DFT results

Formula  System  Theory  Remark  Average tail tilt angle from the surface normal [deg]
bare RuAl(110)  ordered monolayer of the carboxylic acid C12H24O3 (R-COOH → RCOO* + ½ H2, R = 11-hydroxyundecyl), 5.32 molecules per nm², 2 per cell  rev-vdW-DF2  this kind of calculation missed its lab check; r2SCAN+rVV10's magnetism here may be an artefact; such tilts were far too large  22.5
bare Cu(110) surface  ordered monolayer of the thiol C4H10S (R-SH → RS* + ½ H2, R = butyl), 4.46 molecules per nm², 2 per cell  rev-vdW-DF2  this kind of calculation missed its lab check; without the metal adatoms that real thiolates bind; such tilts were far too large  44
bare Pt(111) surface  ordered monolayer of the phosphonic acid C6H2F5O3P (R-PO(OH)2 → RPO3H* + ½ H2, R = pentafluorophenyl), 3.75 molecules per nm², 2 per cell  rev-vdW-DF2  this kind of calculation missed its lab check; such tilts were far too large; includes a rearrangement of the surface  9
clean GaN(10-10) surface  ordered monolayer of the sulfonic acid C10H5F17O3S (R-SO3H → RSO3* + H*, R = 1H,1H,2H,2H-perfluorodecyl, H* on a surface anion), 2.43 molecules per nm², 2 per cell  rev-vdW-DF2  this kind of calculation missed its lab check; such tilts were far too large  52
bare Co(0001) surface  ordered monolayer of the thiol C12H10S (R-SH → RS* + ½ H2, R = biphenyl-4-yl), 3.81 molecules per nm², 2 per cell  rev-vdW-DF2  this kind of calculation missed its lab check; such tilts were far too large  36.5
bare Pd(111) surface  ordered monolayer of the amine C6H7N (R-NH2 → RNH2*, R = phenyl), 5.09 molecules per nm², 2 per cell  rev-vdW-DF2  this kind of calculation missed its lab check; r2SCAN+rVV10's magnetism here may be an artefact; such tilts were far too large; not every molecule is bonded to the surface; without spin, though the layer may be magnetic  43
clean TiN(100) surface  ordered monolayer of the thiol C11H22S (R-SH → RS* + ½ H2, R = undec-10-enyl), 3.2 molecules per nm², 2 per cell  rev-vdW-DF2  this kind of calculation missed its lab check; such tilts were far too large  54.5
bare CoSi2(111), ending in a Si-Co-Si trilayer  ordered monolayer of the carboxylic acid C19H38O2 (R-COOH → RCOO* + ½ H2, R = octadecyl), 3.28 molecules per nm², 2 per cell  rev-vdW-DF2  this kind of calculation missed its lab check; such tilts were far too large  55
hydroxylated α-Al<sub>2</sub>O<sub>3</sub>(0001) surface with 15.3 bridging OH groups per nm²  ordered monolayer of the silanetriol C11H24O3Si (O-H* + R-Si(OH)3 → O-Si(OH)2R* + H2O, R = undec-10-enyl), 3.41 molecules per nm², 2 per cell  rev-vdW-DF2  this kind of calculation missed its lab check; such tilts were far too large; the silanes aren't cross-linked  48
bare Ta(110) surface  ordered monolayer of the phosphonic acid C11H23O3P (R-PO(OH)2 → RPO3H* + ½ H2, R = undec-10-enyl), 5.21 molecules per nm², 2 per cell  rev-vdW-DF2  this kind of calculation missed its lab check; such tilts were far too large  18.5
clean β-Mo<sub>2</sub>N(001) slab  ordered monolayer of the phosphonic acid C18H39O3P (R-PO(OH)2 → RPO3H* + ½ H2, R = octadecyl), 3.69 molecules per nm², 2 per cell  rev-vdW-DF2  this kind of calculation missed its lab check; r2SCAN+rVV10's magnetism here may be an artefact; such tilts were far too large; protons moved, so the layer isn't quite the equation's product  48
bare (001)-oriented monoclinic WO<sub>3</sub> surface  ordered monolayer of the carboxylic acid C12H22O2 (R-COOH → RCOO* + H*, R = undec-10-enyl, H* on a surface anion), 3.69 molecules per nm², 2 per cell  rev-vdW-DF2  this kind of calculation missed its lab check; such tilts were far too large; protons moved, so the layer isn't quite the equation's product  48
uncoated rutile-phase GeO<sub>2</sub>(110)  ordered monolayer of the alcohol C10H5F17O (R-OH → RO* + H*, R = 1H,1H,2H,2H-perfluorodecyl, H* on a surface anion), 3.74 molecules per nm², 2 per cell  rev-vdW-DF2  this kind of calculation missed its lab check; sensitive to the slab's thickness; such tilts were far too large; protons moved, so the layer isn't quite the equation's product  19
bare tetragonal SrTiO3(001), SrO-ended  ordered monolayer of the phosphonic acid C18H39O3P (R-PO(OH)2 → RPO3H* + H*, R = octadecyl, H* on a surface anion), 4.95 molecules per nm², 3 per cell  rev-vdW-DF2  this kind of calculation missed its lab check; such tilts were far too large  30.3
hydroxylated monoclinic HfO<sub>2</sub> (-111) carrying terminal OH at 2.3 nm⁻² and bridging OH at 2.3 nm⁻²  ordered monolayer of the silanetriol C8H20O3Si (O-H* + R-Si(OH)3 → O-Si(OH)2R* + H2O, R = octyl), 4.58 molecules per nm², 2 per cell  rev-vdW-DF2  this kind of calculation missed its lab check; such tilts were far too large; the silanes aren't cross-linked  18.5
bare Nb(110)  ordered monolayer of the carboxylic acid C19H38O2 (R-COOH → RCOO* + ½ H2, R = octadecyl), 5.21 molecules per nm², 2 per cell  rev-vdW-DF2  this kind of calculation missed its lab check; such tilts were far too large; a carboxylate has bent over, and binds through its carbon too  31.5
Si(111), with one OH on each top Si atom  ordered monolayer of the aminosilane C16H37NSi (O-H* + R-SiMe2(NMe2) → O-SiMe2R* + HNMe2, R = dodecyl), 2.23 molecules per nm², 2 per cell  rev-vdW-DF2  this kind of calculation missed its lab check; such tilts were far too large  63.5
clean β-Ga<sub>2</sub>O<sub>3</sub>(010) slab  ordered monolayer of the amine C4H11N (R-NH2 → RNH2*, R = butyl), 2.91 molecules per nm², 2 per cell  rev-vdW-DF2  this kind of calculation missed its lab check; such tilts were far too large; includes a rearrangement of the surface  68.5
bare MgO(100)  ordered monolayer of the alcohol C10H5F17O (R-OH → RO* + H*, R = 1H,1H,2H,2H-perfluorodecyl, H* on a surface anion), 3.79 molecules per nm², 2 per cell  rev-vdW-DF2  this kind of calculation missed its lab check; such tilts were far too large; protons moved, so the layer isn't quite the equation's product  22.5